Simulation summary

Compound, Space group, Case, Functional, Remark, Mean density of states in a window of roughly ±0.4 eV centred on EF [states/eV per atom]
hexagonal NbMoSe4, #187, "molybdenum-site tungsten (W_Mo), substituted fraction x = 1/4", PBE+D3(BJ), -, 0.396
AgTaS3, Cmcm, "P substituting for S (4-fold site), 16.7% P", LDA, doubtful, 0.252